Calculations on Mn interstitial within a freestanding 2H-MoTe₂ monolayer with HSE06 hybrid DFT (remark: the spin is unsure; such sites, shapes and spins missed their lab check) yield a net spin moment (charge -1) of 4 μB.